First-principles data

r2SCAN+rVV10 run on triclinic Al1 H3 O3 (P1) finished: density = 2.52 g cm⁻³, formation energy with respect to competing phases = 17 meV/atom, E_coh per atom = 4.67 eV atom⁻¹; vs measured: density 2.42 g/cm³ (nordstrandite); Al1 H3 O3 (P21/c): cohesive energy 716.42 kcal/mol, or 4.4381 eV per atom (enthalpy of atomisation at 298.15 K)
r²SCAN run on LiTi2V2O6 (R-3) finished: density = 4.65 g cm⁻³, formation energy with respect to competing phases = 53 meV/atom, E_coh per atom = 6.17 eV atom⁻¹
r²SCAN run on orthorhombic Ga1 Pt1 Sc1 (Pnma) finished: density = 9.94 g cm⁻³, formation energy with respect to competing phases = -82 meV/atom, E_coh per atom = 5.33 eV atom⁻¹, Fermi-level density of states = 0.43 per eV per atom
r²SCAN run on orthorhombic Cu7 O8 (Cmmm) finished: density = 5.63 g cm⁻³, E_coh per atom = 4.01 eV atom⁻¹, Fermi-level density of states = 0.251 per eV per atom
r2SCAN+U run on monoclinic Na1 Ni1 O2 (C2/c) finished: density = 4.83 g cm⁻³; vs measured: Na1 Ni1 O2 (monoclinic low-temperature form, C2/m): density 4.72 g/cm³
r2SCAN+rVV10 run on hexagonal LiF·3H2O (P6_322) finished: density = 1.49 g cm⁻³, formation energy with respect to competing phases = 33 meV/atom, E_coh per atom = 3.70 eV atom⁻¹
r2SCAN+rVV10 run on tetragonal Cl4 K2 Pt1 (P4/mmm) finished: density = 3.52 g cm⁻³, formation energy with respect to competing phases = 16 meV/atom, E_coh per atom = 3.50 eV atom⁻¹; vs measured: density 3.38 g/cm³ (tetragonal, 298 K)
r2SCAN+rVV10 run on RbLa2Br5 (I4/mcm) finished: density = 5.07 g cm⁻³, E_coh per atom = 4.12 eV atom⁻¹
r²SCAN run on cubic Bi1 F6 Na1 (Fm-3m) finished: density = 3.69 g cm⁻³, formation energy with respect to competing phases = 12 meV/atom, E_coh per atom = 3.41 eV atom⁻¹
r2SCAN+rVV10 run on monoclinic Al1 Bi2 Ga1 O6 (Pm) finished: density = 8.25 g cm⁻³, formation energy with respect to competing phases = 32 meV/atom, E_coh per atom = 4.90 eV atom⁻¹
r2SCAN+rVV10 run on triclinic F5 O1 V2 (P1) finished: density = 3.70 g cm⁻³, formation energy with respect to competing phases = -4 meV/atom, E_coh per atom = 5.33 eV atom⁻¹
r2SCAN+rVV10 run on monoclinic Cl1 I3 Pt1 (Pc) finished: density = 6.37 g cm⁻³, E_coh per atom = 2.62 eV atom⁻¹